First-principles data

Formula	Space group	System	Method	Density of states within about 0.2 eV of the Fermi level [states/eV per atom]
TiRhCoZn	No. 216	(110) face, 4.2-Å-thick slab	r2SCAN+rVV10	0.664
Nb2C	P-3m1	-	BLYP	0.484